Compound & Symmetry & System & Functional & Remark & Result \\
\hline
SrCa$_{5}$O$_{6}$ & C2/m, No. 12 & (001) plane strained biaxially by -1.5%, remaining dimensions unchanged & GW (G0W0 from PBEsol) & - & theoretical direct gap E$_{g}$,dir 5.971 eV \\
spinel silicon nitride & - & ε$_{biax}$ = +1% in the (111) plane & HSE06 & - & frequency of the lowest Γ-point optical mode (negative values denote imaginary frequencies) 316.4 cm-1 \\
C2BrNO & P-1 & at 3 GPa & DD-PBE0 & - & theoretical direct gap E$_{g}$,dir 5.432 eV \\
Sr$_{4}$YSc$_{7}$O$_{16}$ & Pm, No. 6 & pressure: 8 GPa & r2SCAN & - & V/N 12.1 Å³/atom \\
Mg$_{3}$Cd$_{2}$ZnTe$_{6}$ & P$\bar{4}$m2, No. 115 & - & SCAN+rVV10 & doubtful: it includes the strain energy of another functional's geometry & formation energy -0.69 eV/atom \\
LiInS2 & P3m1 & - & PBEsol & - & formation energy -0.92 eV/atom \\
Fr$_{6}$O$_{2}$IBr & P$\bar{6}$m2, No. 187 & - & PBEsol & - & longitudinal sound velocity v$_{l}$ (polycrystalline) 1.652 km s⁻¹; S-wave velocity of the polycrystalline material 0.834 km s⁻¹; elastic-constant Debye temperature T$_{D}$ 81.43 K \\
RhCo$_{4}$ & R$\bar{3}$m, No. 166 & - & PBEsol & - & V/N 11.3 Å³/atom \\